formula & symmetry & system & method & remark & result \\
\hline
Ca2MnF6 & #136 & - & HSE06 & - & high-frequency dielectric constant ε_∞ 2.05; n 1.43; refractive index anisotropy (Δn) 0.029; electronic zero-frequency reflectivity R(0) 0.031; electronic polarizability volume 8.28 Å³ per formula unit \\
Zn2PdO4 & #74 & - & r2SCAN+SOC & The undoped crystal's own electrons and holes change the coefficient by 10 μV/K or more up to 10¹⁸ per cm³ at 300 K, up to 10²⁰ at 600 K and up to 10²⁰ at 900 K, and the second set's often at heavier doping and lower temperature too. Those values, of which some even have their sign reversed, hang on the gap, and on giving electrons and holes the same relaxation time. r2SCAN usually makes a gap too narrow. HSE06 gives these bands a gap of 1.53 eV & undoped conductivity σ along lattice vector c divided by scattering time τ at room temperature 0.014 ×10¹⁸ per Ω m s; undoped conductivity σ along lattice vector c divided by scattering time τ at 600 K 0.43 ×10¹⁸ per Ω m s; undoped conductivity σ along lattice vector c divided by scattering time τ at 900 K 1.7 ×10¹⁸ per Ω m s \\
BiInTeO6 & #163 & - & r2SCAN & - & first moment of the normalized bismuth partial phonon density of states 90 cm^-1; first moment of the normalized indium partial phonon density of states 175 cm^-1; first moment of the normalized tellurium partial phonon density of states 252 cm^-1; first moment of the normalized oxygen partial phonon density of states 427 cm^-1 \\
MgZnSi2As4 & #82 & electrons in the conduction band & HSE06+SOC & - & thermoelectric power at 900 K and a carrier density of 1e+18 cm⁻³ -625 uV/K; thermoelectric power at 900 K and a carrier density of 1e+19 cm⁻³ -429 uV/K; thermoelectric power at 900 K and a carrier density of 1e+20 cm⁻³ -253 uV/K; thermoelectric power at 900 K and a carrier density of 1e+21 cm⁻³ -110 uV/K \\
MgGaAlO4 & P4122 & - & r2SCAN & - & largest electro-optic tensor element r_ij 0.00 pm/V; largest EO figure of merit n³r 0.02 pm/V; maximum electro-optic figure of merit n³r/ε (ε along the field) 0.00 pm/V \\
HoPO4 & #141 & - & r2SCAN & - & average on-site force constant of Ho 266 N/m; average on-site force constant of P 1015 N/m; average on-site force constant of O 347 N/m \\
BaCaGaF7 & #13 & - & r2SCAN & - & minimum gallium–fluorine bond distance d_min 1.84 Å; minimum calcium–fluorine bond distance d_min 2.23 Å; minimum barium–fluorine bond distance d_min 2.58 Å \\
C8H4O4Sn & #5 & positive charge carriers (holes) & HSE06+SOC & The holes are so heavy that they may hop rather than move in bands, which the calculation assumes & peak thermoelectric power factor per relaxation time at room temperature 9.6 ×10¹⁰ W/(m K² s); peak thermoelectric power factor per relaxation time at 600 K 12 ×10¹⁰ W/(m K² s); peak thermoelectric power factor per relaxation time at 900 K 12 ×10¹⁰ W/(m K² s) \\
Cr2HfS4 & #12 & - & r2SCAN & - & rms atomic displacement of chromium per Cartesian direction at 0 K 0.044 Å; rms atomic displacement of hafnium per Cartesian direction at 0 K 0.032 Å; rms atomic displacement of sulfur per Cartesian direction at 0 K 0.050 Å \\
cubic perovskite BaNbO3 & Pm-3m & - & r2SCAN & - & superconducting Tc (mu* = 0.10) 0.00 K; superconducting Tc (mu* = 0.16) 0.00 K \\
InSiS3 & #162 & evaluated at temperature T = 600 K & r2SCAN+rVV10 & - & Λ_median of heat-carrying phonons 42 nm; thermal-conductivity-weighted median phonon group velocity 3.1 km/s; median relaxation time τ of the heat carriers 13 ps \\
ZnTi(BO3)2 & #14 & evaluated at temperature T = 600 K & r2SCAN & - & Λ_median of heat-carrying phonons 2.8 nm; thermal-conductivity-weighted median phonon group velocity 3.3 km/s; median relaxation time τ of the heat carriers 0.92 ps \\
RbHoO2 & #166 & - & r2SCAN & - & minimum holmium–oxygen bond distance d_min 2.30 Å; minimum rubidium–oxygen bond distance d_min 2.91 Å \\
CuPt-ordered InGaP2 & #160 & evaluated at temperature T = 300 K & r2SCAN & - & Λ_median of heat-carrying phonons 330 nm; thermal-conductivity-weighted median phonon group velocity 2.5 km/s; median relaxation time τ of the heat carriers 130 ps \\
Tl2B12H12 & Fm-3 & - & r2SCAN & - & average on-site force constant of Tl 18 N/m; average on-site force constant of B 439 N/m; average on-site force constant of H 147 N/m \\
BiTeS & C2/m & - & r2SCAN+SOC & The undoped crystal's own electrons and holes change the coefficient by 10 μV/K or more up to 10²⁰ per cm³ at 300 K, up to 10²⁰ at 600 K and up to 10²¹ at 900 K, and the second set's often at heavier doping and lower temperature too. Those values, of which some even have their sign reversed, hang on the overlap, and on giving electrons and holes the same relaxation time. r2SCAN can close a real gap. HSE06 gives these bands no gap & Seebeck coefficient S of the undoped material in its most conductive direction at room temperature -118 uV/K; Seebeck coefficient S of the undoped material in its most conductive direction at 600 K -165 uV/K; Seebeck coefficient S of the undoped material in its most conductive direction at 900 K -168 uV/K; intrinsic Seebeck coefficient along the second most conductive axis at room temperature 46 uV/K; intrinsic Seebeck coefficient along the second most conductive axis at 600 K 79 uV/K; intrinsic Seebeck coefficient along the second most conductive axis at 900 K 100 uV/K \\
Ag2PdP2O7 & #15 & - & r2SCAN & - & ε_s 9 \\
Li3Gd(BO3)2 & #14 & evaluated at temperature T = 600 K & r2SCAN & - & lattice contribution to the thermal conductivity parallel to a 2.2 W/(m K); κ_ph ∥ b 1.8 W/(m K); κ_lat (c axis) 1.8 W/(m K) \\
double perovskite Sr2NdSbO6 & - & - & HSE06 & - & high-frequency dielectric constant ε_∞ 3.62; n 1.90; refractive index anisotropy (Δn) 0.010; electronic zero-frequency reflectivity R(0) 0.097; electronic polarizability volume 16.5 Å³ per formula unit \\
Cs2CuNbSe4 & #70 & evaluated at temperature T = 300 K & r2SCAN+rVV10 & - & cubic anharmonic force as a percentage of the harmonic force at classical thermal displacements 21; Γ_4ph as a percentage of Γ_total for heat-carrying phonons 13; percent of lattice heat conduction due to interband phonon tunneling 13 \\
AgCrTeO6 & Cc & - & r2SCAN & - & energy above the convex hull 59 meV per atom; E_coh per atom 4.04 eV per atom; mass per unit volume 5.91 g/cm³; SOC-corrected formation energy -1.178 eV per atom \\
Ca5Zr3F22 & #18 & - & r2SCAN & - & rms atomic displacement of calcium per Cartesian direction at 0 K 0.050 Å; rms atomic displacement of zirconium per Cartesian direction at 0 K 0.033 Å; rms atomic displacement of fluorine per Cartesian direction at 0 K 0.062 Å \\
SrTeO3 & #14 & positive charge carriers (holes) & HSE06+SOC & - & thermoelectric power at room temperature and a carrier density of 1e+18 cm⁻³ 752 uV/K; thermoelectric power at room temperature and a carrier density of 1e+19 cm⁻³ 554 uV/K; thermoelectric power at room temperature and a carrier density of 1e+20 cm⁻³ 356 uV/K; thermoelectric power at room temperature and a carrier density of 1e+21 cm⁻³ 164 uV/K \\
Sr6Co5O15 & C2 & - & HSE06 & - & high-frequency dielectric constant ε_∞ 4.80; n 2.19; refractive index anisotropy (Δn) 0.544; electronic zero-frequency reflectivity R(0) 0.139; electronic polarizability volume 43.6 Å³ per formula unit \\